According to DD-PBE0 on HSE06 geometries, a Si_C center in 4H-silicon carbide (4H polytype, charge +1, spin 1/2, on the quasi-cubic site of C, about C1 symmetry, nucleus: C with 4 Si at 1.87 to 1.91 Å, 3.11 Å from the atom with the most spin, mean of 2 alike) has a carbon-13 contact hyperfine coupling of 13.6 MHz, a ¹³C anisotropic hyperfine parameter b (A∥ = a + 2b) of 11.7 MHz and a N↑ − N↓ in the atom's Voronoi cell of 0.106 electrons.